DFT results

1. SnGeSi2O8 (#81), hydrogen-on-oxygen substitution (next to 1 Si), site fraction 1/16: PBEsol cell length a 5.077 Å, c-axis lattice parameter 7.867 Å, mean nearest-neighbor distance d_NN of the dopant site 1.525 Å, lattice volume change on a per-atom basis 1.692 %
2. NiCu3 (#166): r2SCAN cell length a 5.011 Å, c-axis lattice parameter 6.141 Å, density 9.300 g cm⁻³, ⟨d_NN⟩ 2.506 Å, average distance d_avg from Ni to the 12 nearest atoms 2.506 Å
3. Bi3InSe6 (#8): r²SCAN+D3(BJ) cell length a 7.084 Å, lattice parameter b 4.097 Å, c-axis lattice parameter 19.49 Å
4. MgCdHg2Se4 (#99): r2SCAN cell length a 3.966 Å, c-axis lattice parameter 11.72 Å, density 7.689 g cm⁻³, ⟨d_NN⟩ 2.791 Å, average distance d_avg from Se to the 6 nearest atoms 2.847 Å